bilayer of α-In2Se3 (fourfold side up) on α-In2Se3 (fourfold side down) midway between AbBcA BaCcB and AbBcA CbAaC stacking, under a vertical pressure of 0.5 GPa, sites lettered from the bottom, anions in capitals
functional: r2SCAN+rVV10
remark: not checked against measurements; a layer's own planes slip at some shifts, so it may keep its form only by symmetry
energy (enthalpy) relative to AbBcA BaCcB stacking: 27.97 meV per unit cell
spacing of the atomic planes bounding the van der Waals gap: 3.105 Å

bare a-InGaZnO$_{4}$ surface, intact adsorbed RuCp2, coverage 0.86 per nm²
functional: r2SCAN on r2SCAN+rVV10 geometries
remark: one small patch, and a learned potential made the glass; a bond of the surface opens
change in vacuum level on adsorption (after minus before): -1.81 eV

H$_{2}$ adsorbed on Si-terminated MnP-type RhSi(011) (axes b < a < c)
functional: detailed balance with unit sticking on optB88-vdW//rev-vdW-DF2
remark: the same calculation in rev-vdW-DF2 missed its lab check on binding energies
log10 of the desorption rate constant in s⁻¹ at 200 °C: 11.6
log10 of the desorption rate constant in s⁻¹ at 300 °C: 11.5
log10 of the desorption rate constant in s⁻¹ at 400 °C: 11.5

4H-SiC, 4H polytype, averaged over directions
functional: PBEsol (partly with r2SCAN force constants) + Boltzmann transport (3- and 4-phonon scattering)
remark: not checked against measurements
lattice thermal conductivity at 300 K without isotope scattering: 479 W/m-K

a-In–Ga–Zn–O with cation ratio In:Ga:Zn = 1:4:1, In atom (bonded to 6 O; 3.97 Å from the defect) at an O vacancy holding two H (charge +2; as one H on metal and a hydroxyl; the missing O was bonded to 3 Ga; nearest metals Ga at 1.8 Å, Ga at 2.4 Å, Ga at 2.8 Å, Ga at 2.9 Å and Ga at 3.1 Å)
functional: r²SCAN
remark: not checked against measurements; a learned potential made the glass; without the cell's charged background, about 0.2 eV higher per unit of positive charge; with the core hole its sign may differ
initial-state In 1s core-level binding energy shift relative to the In average in the defect-free film: -0.11 eV
ΔE$_{B}$(In 1s, initial state) with respect to the same site in the defect-free cell: -0.12 eV

Al-doped HfO$_{2}$/SiO$_{2}$/Si(001), mean line of the regular O atoms inside the amorphous SiO2 on the channel's upper face in a stack
functional: PBEsol ΔSCF on HSE06 geometries
remark: one small model of the interface
depth of the O 1s core level below the Si valence band maximum, calibrated using one measured XPS peak: 532.38 eV

an adlayer of NO on Si-terminated TaSi2(10-12), 1.53 nm² cell
functional: RPBE//rev-vdW-DF2
remark: not checked against measurements; the surface itself rearranges; at best metastable in rev-vdW-DF2; a forced packing, past saturation
adsorption energy per adsorbate averaged over the adlayer, 10.5 per square nanometre, negative if bound: -1.10 eV

H-terminated Si(100)-(2×1) (one H per dimer atom), band of the symmetric C-H stretch of CH3 bonded to Si (3 modes per cell) at the reacting site after the step Si-H* + SiMe3Cl → Si-SiMe3* + HCl, 1.2 nm² cell
functional: r2SCAN+rVV10
remark: the product may have lower forms
intensity-weighted centroid of the harmonic frequencies: 3010 cm-1
fundamental frequency in the Morse oscillator model: 2882 cm-1
harmonic wavenumber with deuterium substituted for hydrogen: 2162 cm-1

initially bare Ge(100), with buckled dimers (p(2×2)), after adsorbing 1.6 HCl per nm², reaction HCl(g) → HCl(surface, split or whole), 1.28 nm² cell
functional: HSE06//r2SCAN+rVV10
remark: r2SCAN+rVV10 missed its lab check on metals
cumulative average reaction energy up to this coverage, starting from zero: -1.77 eV
coverage-averaged reaction energy, 0.8 nm⁻² → this coverage: -1.79 eV

Si-doped monoclinic HfO$_{2}$ (P21/c) with 6.25% of cation sites substituted, clamped to the polar phase's (001) plane at +3% biaxial strain, in its own lowest orientation, one quasi-random Hf30Si2O64 cell
functional: r²SCAN
remark: not checked against measurements
shortest lattice parameter of the pseudocubic cell: 5.073 Å
intermediate pseudocubic lattice constant: 5.147 Å
longest pseudocubic lattice parameter: 5.457 Å

non-crystalline Si$_{3}$N$_{4}$ with 4.3 surface NH$_{2}$ and 4.3 surface NH per square nanometer, reaction [C2H3O2]* + MoO2(acac)2 → acac* + [C2H3O2]MoO2(acac) (MoO2(acac)2 = bis(acetylacetonato)dioxomolybdenum) at a full inhibitor layer of acetic acid (bound by AcOH + NH2* → C2H3O2* + NH3; 4.3 per nm²), 1.16 nm² cell, gas at 10 Pa
functional: transition-state theory on HSE06-D3(BJ)//r2SCAN+rVV10
remark: not checked against measurements; a higher saddle may lie on the way; from a constrained structure, not a true saddle; its edge-sharing tetrahedra may be unusually reactive; one patch of a glass that a learned potential made; the slab has a lower form; with estimated vibrations
log₁₀ of the net reaction rate per surface site (s⁻¹) at 150 °C, side reactions ignored: -32.4
log₁₀ of the net reaction rate per surface site (s⁻¹) at 250 °C, side reactions ignored: -27.0
log₁₀ of the net reaction rate per surface site (s⁻¹) at 350 °C, side reactions ignored: -23.4

W [Im$\bar{3}$m], $\mathrm{O_{i}}$ diffusion, under 1 bar each of H2O and H2, as if the solution stayed dilute and no compound formed
functional: RPBE + harmonic transition-state theory on rescaled r2SCAN geometries and vibrations
remark: the same calculation in r2SCAN missed its lab check on diffusivities
log10 permeability in atoms/(m·s) at 100 °C: -28.1
log10 permeability in atoms/(m·s) at 400 °C: -6.6
log10 permeability in atoms/(m·s) at 800 °C: 3.6

the gas-phase reaction HfCpCl3 + C6H5OH → Hf(OC6H5)Cl3 + CpH, second reactant: a molecular model of a phenolic hydroxyl; surface modeled: an oxidised carbon mask, or a resist
functional: r2SCAN-D4//ωB97X-D3(BJ)
remark: not checked against measurements
Δ$_{r}$H(298 K): 14.8 kJ mol⁻¹

the gas-phase dissociation SbHMe2⁺ → SbMe2⁺ + H
functional: ωB97M-V//ωB97X-D3(BJ)
remark: not checked against measurements
0 K dissociation energy: 2.05 eV

tungstenite (WS$_{2}$) [P6$_{3}$/mmc], $\mathrm{H_{i}}$ center, 2H polytype, at the measured lattice, charge +1, D3h symmetry, local vibrational mode: the highest of 3, 2-fold degenerate
functional: r²SCAN
mode kinetic energy fraction on the defect H: 1

a-In–Ga–Zn–O with cation ratio In:Ga:Zn = 5:1:3, In atom (bonded to 6 O; 3.68 Å from the defect) at interstitial H (charge +1; as a hydroxyl; nearest metals Zn at 2.4 Å, In at 2.6 Å, Ga at 2.6 Å, In at 2.8 Å and In at 3.1 Å)
functional: HSE06 on r2SCAN geometries
remark: such values missed their lab check, which had only other elements; a learned potential made the glass; the sign means little, as η is near 1
¹¹⁵In NQCC (C_Q): 126 MHz

reaction SiH3I* → SiH3* + I* on Si-terminated ZrSi2(021) (axes c < a < b)
functional: rev-vdW-DF2
remark: not checked against measurements
ΔE$_{rxn}$ (species adsorbed separately): -1.80 eV

polar orthorhombic ZrO$_{2}$ (space group Pca2_1) with 12.5% of the cations replaced by La and 12.5% by Nb, stress-free, one quasi-random Zr24La4Nb4O64 cell, uniform polarization reversal through the tetragonal structure
functional: GGA-PBEsol
remark: the same calculation in r2SCAN+rVV10 missed its lab check; the polar phase is strongly distorted; real films switch at far lower fields
homogeneous-switching coercive field from the path's steepest slope, forward: 5.3 MV/cm
backward-switching intrinsic E$_{c}$, from the steepest gradient of the energy–polarization path: 5.8 MV/cm

O vacancy in a stack of orthorhombic Hf0.5Zr0.5O2 between W(001) electrodes, 4.1 Å from the electrode's outer plane at interface 1, in the orthorhombic Hf0.5Zr0.5O2, at a site bonded to 1 Hf + 2 Zr, 7.5×10¹³ per cm²
functional: HSE
remark: one site in one model
ΔN$_{Bader}$ of the electrode due to the defect (positive for electrons gained): -0.02
minimum Zr–Hf separation across the vacancy: 3.43 Å

thermal ALD of RuSi with RuCl4 as the first precursor and SiH3N(CH3)2 as the co-reactant on the Ru/Si-terminated (110) face of CsCl-structured RuSi, doses: 10 Pa for 2 s then 100 Pa for 10 s, with 5 s purges
functional: a mean-field microkinetic model on optB88-vdW//rev-vdW-DF2 (worse than guessing on published processes)
remark: this model missed its lab check; growth from the precursor alone may be false; some by-products' volatility is assumed; saturation is unsure, as dense layers rebuild the surface; unlimited, CVD-like growth from an endless supply of gas, off the film's composition, with solid C favoured; the amount may depend on the film's assumed reach
net Ru gain per ALD cycle at a substrate temperature of 400 °C: 33 atoms/nm²
net Si gain per ALD cycle at a substrate temperature of 400 °C: 49 atoms/nm²

Ag [Fm$\bar{3}$m], $\mathrm{C_{i}}$ center
functional: r²SCAN
Ω$_{rel}$ (supercell size: 216 sites): 11.1 Å^3
separation between the defect atom and its nearest Ag neighbour: 2.17 Å
net atomic charge of the C defect atom from Bader analysis: -0.75 e

bare NiAl(110), Cl atom (bonded to In) of intact adsorbed InCl3, coverage 1.08 per nm²
functional: RPBE ΔSCF on r2SCAN+rVV10 geometries
remark: its lab check passed, but had no case like this; a charge-transfer final state, so the main line may lie higher
Cl 2p3/2 binding energy (referenced to the Fermi level, calibrated to one measured line): 198.11 eV

the reaction O2* → 2 O* on Ru(0001) precovered with 1.3 chd per nm², 1.59 nm² cell, chd: 1,3-cyclohexadiene
functional: harmonic transition-state theory on rev-vdW-DF2
remark: this method missed its lab check on clean surfaces' barriers; an adsorbed state may be short-lived; the search may have missed a lower arrangement of the layer; the saddle is mainly another motion than the bond's breaking
log10 k$_{f}$(200 °C) in s⁻¹: 12.6
log10 k$_{f}$(300 °C) in s⁻¹: 12.6
log10 k$_{f}$(400 °C) in s⁻¹: 12.6

amorphous HfO2 on amorphous InGaZnO4, O atom (bonded to 1 H at 0.97 Å, 1 Ga at 2.04 Å and 1 Hf at 2.27 Å; bonded to the added H; 0.4 Å into the amorphous InGaZnO4 from the interface) at interstitial H (charge +1; 0.5 Å into the amorphous HfO2 from the interface) in a stack
functional: HSE06 ΔSCF
remark: atoms' shifts narrowly missed their lab check; one small model of the interface
O 1s BE shift (reference: mean peak position inside the amorphous InGaZnO$_{4}$, defect absent): 1.85 eV

CH$_{3}$CH$_{2}$CH$_{3}$* → CH$_{3}$CH$_{2}$CH$_{2}$* + H* on the Si-terminated tetragonal MoSi$_{2}$(112) surface
functional: r2SCAN+rVV10//rev-vdW-DF2
remark: the same calculation in rev-vdW-DF2 missed its lab check
E$_{TS}$ − E$_{IS}$, with the adsorbed reactant as initial state: 1.33 eV
apparent activation energy relative to the gas-phase reactant: 1.01 eV

H$_{2}$O adsorbed on Mo(110) with an F precoverage of 10.7 nm⁻², 1.12 nm² cell
functional: r2SCAN+rVV10//rev-vdW-DF2
remark: the same calculation in rev-vdW-DF2 missed its lab check on clean surfaces; the layer has a lower arrangement that the search missed
adsorption energy, with more negative values meaning stronger binding: -1.10 eV
ΔE$_{ads}$ relative to the clean surface (positive = weaker adsorption): -0.31 eV

the gas-phase dissociative ionization e⁻ + SiF4(NMe3) → SiF4⁺ + NMe3 + 2 e⁻
functional: PBE0-D3(BJ)//ωB97X-D3(BJ)
remark: not checked against measurements
thermodynamic threshold (T = 0 K): 15.43 eV

gas-phase dissociative electron attachment e⁻ + BHMeCl → BMeCl⁻ + H
functional: r2SCAN-D4//ωB97X-D3(BJ)
remark: not checked against measurements
thermodynamic threshold (T = 0 K): 3.83 eV

the reaction Ti(CH3CH(CH3)O)3(NH2)* → Ti(CH3CH(CH3)O)2(NH2)* + CH3CH(CH3)O* on N/Ti-terminated TiN(100)
functional: harmonic transition-state theory on RPBE//rev-vdW-DF2
log10 k$_{f}$(200 °C) in s⁻¹: -3.4
log10 k$_{f}$(300 °C) in s⁻¹: -0.5
log10 k$_{f}$(400 °C) in s⁻¹: 1.6
common logarithm of the rate constant of the back reaction in s⁻¹ per site, at 300 °C and unit coverages: 3.4

an intermediate of the gas-phase ligand exchange Ru(dmpd)2 + AlH3 → RuH(dmpd) + AlH2(dmpd), singlet, with both the old and the new bonds; dmpd: 2,4-dimethylpentadienyl
functional: PBE0-D3(BJ)//ωB97X-D3(BJ)
remark: not checked against measurements
H(298 K) − ΣH(free reactants, 298 K): -105.1 kJ mol⁻¹

gas-phase dissociative electron attachment e⁻ + MoCl(PMe3)2 → Mo(PMe3)2 + Cl⁻
functional: PBE0-D3(BJ)//ωB97X-D3(BJ)
remark: not checked against measurements
thermodynamic threshold (T = 0 K): 1.60 eV

XeF2 adsorbed on Si0.5Ge0.5(100)-(2×1), with one Cl on each dimer atom, coverage 0.82 per nm², intact
functional: r2SCAN+rVV10
remark: not checked against measurements; one random arrangement of the alloy; at best metastable, as a reacted form is lower in r2SCAN+rVV10
E$_{ad}$ (negative values indicate attraction to the surface): -0.43 eV